First-principles data

According to r2SCAN, Ni2ZnIn2 (P-3m1, no. 164) has an electrons per atom (filled shells, In 5p) of 2.4 and a band centre from the Fermi level (filled shells, In 5p) of -3.46 eV.